DFT results

## Mo2Te3S, sheet
DFT (r2SCAN) results
remark: without LO-TO splitting
highest zone-center phonon frequency: 375 cm⁻¹

## α-GeTe [R3m, rhombohedral]
DFT (PBE) results
remark: without LO-TO splitting
highest zone-center phonon frequency: 138 cm⁻¹
expt.: highest zone-centre phonon 122 cm⁻¹ (rhombohedral, A1 mode, Raman)

## SrZrO₃ [Pm-3m, cubic], pressurized to 20 GPa
rigid-ion Morse (force field) results
remark: without LO-TO splitting
highest zone-center phonon frequency: 1062 cm⁻¹

## MnFe₂ [P-3m1, trigonal], -3% equibiaxial strain in (0001)
DFT (LDA) results
remark: without LO-TO splitting
highest zone-center phonon frequency: 298 cm⁻¹